First-principles data

Task: estimate the r2SCAN on r2SCAN+rVV10 geometries result for a surface W atom (bonded to 10 W, and to N and Hf of the adsorbate; 0.1 Å above the adsorbate-free surface's top heavy atom) beside the adsorbed product of the step Hf(NMe2)4 → Hf(NMe2)3* + NMe2* on bare W(110) (coverage 0.88 per nm²) (remark: the product may have lower forms).
Answer: ground-state partial charge on W from Bader analysis 0.23 e and Q$_{Bader}$ of W (final state, incl. core-hole charge) -0.36 e

Q: What does RPBE on r2SCAN+rVV10 geometries give for one Fe adatom on free-standing monolayer 1H-MoS$_2$ with one Mo replaced by Nb (remark: the same calculation in r2SCAN+rVV10 missed its lab check)?
A: The E$_{ads}$ at the most favorable site, referenced to the isolated atom, positive for binding is 2.77 eV and the lowest-energy-site energy with respect to an adatom on the pristine monolayer is -1.20 eV.

Q: What does r2SCAN+rVV10 give for t-BaTiO$_3$(001) (space group P4mm) between VN(001) electrodes in short circuit (17 cation planes thick, ending in BaO, rock-salt VN strained to fit the film, abrupt single-domain model, planes counted from the interface that the polarization points away from) (remark: not checked against measurements)?
A: The mean Bader charge per cation in cation plane 1 is 1.50 e, the mean Bader charge per cation in cation plane 2 is 2.18 e, the mean Bader charge per cation in cation plane 3 is 1.56 e, the mean Bader charge per cation in cation plane 4 is 2.25 e, the mean Bader charge per cation in cation plane 5 is 1.56 e and the mean Bader charge per cation in cation plane 6 is 2.27 e.

Task: estimate the PBE0-D3(BJ) on r2SCAN+rVV10 geometries result for one Ar atom in vitreous Al$_2$SiO$_5$ (at one supercell's bottleneck, ringed by 5 Al and 5 O atoms and centred 1.04 Å from the nearest atom of the empty host, with a closest Ar–O contact of 2.46 Å) (remark: not checked against measurements; a learned potential made the glass; bonds of the glass change).
Answer: activation energy of permeability (peak of the lowest-barrier path across the glass, gas-phase reference) 4.06 eV and energy barrier for diffusion along the easiest path through the glass (highest point minus lowest-energy site) 3.24 eV